DFT results

Crystal	Case	Functional	Longest N-H bond length in the molecule [Å]	Largest displacement of an atom of the sheet [Å]	Net spin moment [μB]
one NH₃ molecule on free-standing monolayer hexagonal BN with a 13-atom nanopore (the three rings meeting at one B) whose 9 rim atoms each bear a single H	physisorbed configuration	r²SCAN+rVV10	1.017	0.85	0.00